Simulation summary

* tetragonal Bi2Pb13Pd2 (I4/m): r²SCAN volume 30.3 Å3/atom
* CsRbTe (Pnma): HSE calculated smallest valence-to-conduction band separation at the same k-point 2.66 eV
* orthorhombic HfMg2O4 (Imma): r²SCAN calculated smallest valence-to-conduction band separation at the same k-point 4.87 eV
* tetragonal NbNaF6 (P4_2nm): GGA-PBE magnetic moment per atom 0.00 Bohr magnetons per atom
* orthorhombic Al2ZnNi5 (Pmm2): r²SCAN bulk modulus B 187 GPa
* cubic TaTl3Se4 (P-43m): r²SCAN magnetic moment per atom 0.00 Bohr magnetons per atom
* tetragonal InBF4 (I-42m): HSE calculated Eg 5.32 eV
* CaFe2O4-type Al2MgO4: r²SCAN bulk modulus B 216 GPa [experiment: bulk modulus 213 GPa (calcium ferrite type, pressure derivative fixed to 4)]
* AgCdF4 (C2/m): r²SCAN volume 13.4 Å3/atom
* Cs2HgCdF6 (Fm-3m): DD-r2SCANH with spin-orbit coupling calculated Eg 6.10 eV
* CuTiCl6 (P-1): r2SCAN+U+rVV10 magnetization 0.00 T, E(lowest non-FM order) − E(FM) -67 meV per magnetic atom
* KCo2S2 (I4/mmm): r²SCAN formation energy from the elements -0.74 eV/atom
* monoclinic NiBi2BaO6 (P2_1): r2SCAN+U volume 14.0 Å3/atom
* hexagonal Ac2BaO4 (P6_3/mmc): HSE calculated Eg 4.34 eV
* IrOF2 (C2/c): r²SCAN formation energy from the elements -1.24 eV/atom
* Rb2NaCoF6 (Fm-3m): PBEsol+U+V (U and V by linear response) largest atomic magnetic moment from PBEsol+U+V 3.04 μB
* tetragonal IrPtSr2O5 (P4/mmm): r²SCAN (remark: the magnetic order is undecided) magnetic moment per atom 0.00 Bohr magnetons per atom
* tetragonal Cd2Y (P4/nmm): r²SCAN formation energy from the elements -0.34 eV/atom
* orthorhombic ZrCaTlF7 (Cmcm): G0W0@r2SCAN, before the exciton calculated G0W0 band gap without excitonic effects 8.85 eV
* orthorhombic Pt4Sc3Si4 (Immm): r²SCAN formation energy from the elements -1.09 eV/atom
* orthorhombic Co3KGeAs2 (Fmmm): r²SCAN density 5.02 g/cm3, formation energy with respect to competing phases 139 meV/atom, E_coh per atom 3.68 eV/atom, total DOS at the Fermi energy 0.32 per eV per atom
* quadruple perovskite Fe4Cu3GdO12: r2SCAN+U bulk modulus B 210 GPa
* trigonal CdY2Na2Te5 (P3m1): HSE calculated smallest valence-to-conduction band separation at the same k-point 2.48 eV
* triclinic VLi2Te2O9 (P-1): r2SCAN+U calculated Eg 1.57 eV
* monoclinic VNbCrO6 (Cm): r²SCAN density 5.11 g/cm3, formation energy with respect to competing phases 13 meV/atom, E_coh per atom 6.19 eV/atom
* hexagonal PbCaSr (P-62m): r²SCAN density 5.17 g/cm3, E_coh per atom 2.96 eV/atom
* rhombohedral NbCsCl6 (R-3m): r2SCAN+rVV10 density 3.11 g/cm3, formation energy with respect to competing phases 18 meV/atom, E_coh per atom 3.77 eV/atom
* triclinic NiRb4O2I3 (P-1): r²SCAN maximum magnetic moment on an individual atom 0.66 μB, magnetization 0.03 T, E(lowest non-FM order) − E(FM) 0.0 meV per magnetic atom
* tetragonal FeEu2O4 (I4/mmm): r2SCAN+rVV10 density 7.97 g/cm3, E_coh per atom 5.80 eV/atom, total DOS at the Fermi energy 1.06 per eV per atom
* TiTc (Pm-3m): r²SCAN density 8.20 g/cm3, formation energy with respect to competing phases -48 meV/atom, E_coh per atom 6.00 eV/atom, total DOS at the Fermi energy 0.79 per eV per atom
* monoclinic Ga2PtMn5O12 (C2/m): GGA-PBEsol formation energy from the elements -1.45 eV/atom
* wurtzite CdS (P6_3mc): GGA-PBE density 4.61 g/cm3, formation energy with respect to competing phases -379 meV/atom, E_coh per atom 2.56 eV/atom [experiment: density 4.826 g/cm³ (hexagonal, single crystal, 298 K), cohesive energy 2.84 eV per atom (heats of formation)]